First-principles data

At the DFT-HSE06 level, the Ti2V2C3N(11-20) surface [R-3m, rhombohedral] (4.4 Å thick film) shows a work function of 4.0 eV.

According to r2SCAN+SOC, the (001) face of magnesium zirconium antimonide MgZrSb [I4/mmm, tetragonal] (14.7 Å thick film) has a work function of 3.5 eV.

At the DFT-PBEsol level, the (100) face of hafnium iron phosphide HfFeP [Pnma, orthorhombic] (12.4 Å thick film) shows a work function of 4.8 eV.

At the r2SCAN+SOC level, the CaPdBN(100) surface [P4/nmm, tetragonal] (5.6 Å thick film) (remark: doubtful) shows a work function of 3.3 eV.